DFT results

BaSr (Pm-3m), species: O2 by r²SCAN → energy given off on taking up O2 11.89 eV per molecule, mass that the first step takes up as O2 7.1 %